Simulation summary

Mg₄Ru₃Pt₉ (space group Pm3̄m, No. 221); DFT (r2SCAN); bulk modulus: 200 GPa
PbBi₂O₄ (space group P2₁, No. 4); hybrid DFT (HSE06); computed band gap: 2.44 eV